Calculated properties

[r²SCAN] 7.6×10²⁰ cm⁻³ Sn-doped SiC (polytype 3C, F-43m, Si-site dopant fraction 1.56%), periodic neutral impurities, r2SCAN lattice of the undoped host, spin-orbit coupling neglected (remark: not checked against measurements): band velocity relative to the undoped band's (corrected for the array's band folding, conduction band, at the level that one electron per dopant would reach) = 0.99, spectral weight kept by the unfolded band (conduction band, at the level that one electron per dopant would reach) = 99 %, share of the band on Sn (conduction band, at the level that one electron per dopant would reach) = 1.9 %, share of the band on the replaced atom before doping (conduction band, at the level that one electron per dopant would reach) = 1.1 %